First-principles data

At the r2SCAN on r2SCAN+rVV10 geometries level, a surface Ru atom (bonded to O and 9 Ru, and to S of the adsorbate; 1.1 Å below the adsorbate-free surface's top heavy atom; one of 2 alike) beside reacted SOCl2 (split into OS (on Ru) and 2 × Cl (on Ru)) on 0.25 ML O(hcp)/Ru(0001)-(2×2) (coverage 0.99 per nm²) (remark: other products may be lower) shows a Bader effective charge of ruthenium in the ground state of 0.30 e and a Bader charge on core-ionised Ru, counting the hole's positive charge of -0.03 e.